First-principles data

LiBS2 (space group P3m1), uniaxial strain ∥ [0001]: -1% | rev-vdW-DF2 | hole mass (harmonic mean over directions) 0.871 m_e | energy relative to the unstrained cell 0.590 meV/atom | uniaxial stress, positive in tension -1.263 GPa
Cs2PbGeI6 (space group P4/mmm), pressurized to 1.5 GPa | DFT-PBE | lattice constant a 6.081 Å | lattice constant c 12.08 Å | density 4.858 g/cm³ | mean distance to the nearest neighbour 3.232 Å | shortest distance from Ge to its first shell of neighbours 2.899 Å | longest distance from Ge to its first shell of neighbours 3.040 Å
antiperovskite Co3SnC, +2.4% biaxial strain parallel to (001), zero out-of-plane strain | DFT (LDA) | net moment 0.25 μB/atom
Pb2TiNbO6 (space group P4/mmm) | SevenNet-l3i5 (machine-learned potential) | volume 13.2 Å³/atom
SnSi2Ge3 (space group Imm2), (001)-plane biaxial strain: +2.4% | DFT-PBEsol | lattice constant a 4.139 Å | lattice constant b 12.41 Å | lattice constant c 5.612 Å | density 4.527 g/cm³ | mean distance to the nearest neighbour 2.451 Å | shortest distance from Sn to its first shell of neighbours 2.611 Å
AlCrP2S6, sheet | DFT-PBEsol | work function 4.23 eV
InBN2 (space group P3m1) | DFT-PBEsol (remark: doubtful: the cell is unstable against strain in DFT) | elastic constant C11 30.81 GPa | elastic constant C12 330.3 GPa | elastic constant C13 110.0 GPa | elastic constant C33 563.4 GPa | elastic constant C44 48.99 GPa
ordered Sn0.5Ge0.5Se, nanosheet, uniaxial Δa/a0 = +1%, with a the shortest lattice vector | rev-vdW-DF2 (remark: doubtful: the k-points may have missed a band edge, or a crossing of bands) | ionization energy 4.99 eV
ZrPtS2Se2 (space group P-3m1) | PBE+D3(BJ) | density of states within about 0.2 eV of the Fermi level 0.122 states/eV per atom
ordered AlAs0.5Sb0.5 (space group P-4m2) | DFT (LDA) | lowest optical phonon at the zone centre (negative if imaginary) 75.78 cm⁻¹
ordered W0.25Mo0.75S2 (space group P-6m2), (0001)-plane biaxial strain: -1% | PBE+D3(BJ) | lattice constant a 3.118 Å | lattice constant c 24.25 Å | density 5.922 g/cm³ | mean distance to the nearest neighbour 2.394 Å | shortest distance from W to its first shell of neighbours 2.400 Å | longest distance from W to its first shell of neighbours 2.400 Å
GeGa2Te4, nanosheet, at the lattice parameters of GeSb2Te4 | DFT-PBE | density of states within about 0.2 eV of the Fermi level 0.354 states/eV per atom